{"formula": "Li₂RaSe₂", "sg": "I4/mmm, tetragonal", "xc": "r2SCAN + SOC", "SOC-corrected r2SCAN band gap [eV]": 2.34}
{"formula": "La3Cu4P4", "sg": "Immm", "xc": "r2SCAN", "imaginary part of the interband dielectric function at 3 eV": 12, "imaginary part of the interband dielectric function at 5 eV": 7.2}